Computed values

formula; symmetry; case; method; lattice thermal conductivity in its best direction at 600 K by the Boltzmann equation in HSE06 [W/(m K)]; mean lattice thermal conductivity with one isotope of each element at 600 K by the Boltzmann equation in HSE06 [W/(m K)]; share of the heat-carrying phonons' scattering that is by four-phonon collisions at 600 K by the Boltzmann equation in HSE06 [%]; free path beyond which half of the heat is carried at 600 K by the Boltzmann equation in HSE06 [nm]; lattice thermal conductivity along a at 600 K by the Boltzmann equation in HSE06 [W/(m K)]; lattice thermal conductivity along b at 600 K by the Boltzmann equation in HSE06 [W/(m K)]
orthorhombic Al₂SiO₅; Pnnm, no. 58; temperature: 600; HSE; 6.64; 5.29; 11.9; 17.6; 3.68; 5.50